Computed values

crystal, symmetry, case, method, electron affinity χ [eV]
orthorhombic BaGe₄Rh₂S₆, "Pbca, no. 61", "(010) face, half a plane of Ba termination above S, from the bulk band edges", HSE06, 0.6
tetragonal CuInSe₄Sn, "I-4, no. 82", "(001) face, half a plane of Sn termination above 2 Se, from the bulk band edges", r2SCAN+rVV10, 4.5
RuIn3, P42/mnm, "(100) surface, ending in RuIn2 over RuIn2, from the bulk band edges", r²SCAN, 3.9
orthorhombic CoCs₂O₃, "Cmce, no. 64", "(001) face, CsO termination above CsO and Co, from the bulk band edges", r2SCAN+U, 2.4
hexagonal CuLa₃S₇Sn, "P6₃, no. 173", "(11-20) face, La termination above La and 2 S, from the bulk band edges", HSE06, 1.8
SrAu2O4, I41/a, "(121) surface, ending in half a plane of Au over O, from the bulk band edges", HSE06, 3.6
tetragonal GaO₄V, "I-4, no. 82", "(112) face, O termination above GaV, from the bulk band edges", HSE06, 4.9
rhombohedral Ca₄GeSi, "R-3m, no. 166", "(01-15) face, Ca termination above Ge, from the bulk band edges", r²SCAN, 2.7
orthorhombic AlGaInSb₃, "Imm2, no. 44", "(001) face, In termination above Sb and Al, from the bulk band edges", r2SCAN+rVV10, 3.5
monoclinic GeSnTe₂, "Pm, no. 6", "(010) face, half a plane of SnTe termination above GeTe, from the bulk band edges", HSE06, 3.9
rhombohedral Ba₃CaO₆Pd, "R-3c, no. 167", "(10-11) face, O termination above BaCa, from the bulk band edges", r²SCAN, 1.4
orthorhombic N₄Zr₃, "Pnma, no. 62", "(100) face, ZrN termination above N, from the bulk band edges", HSE06, 3.2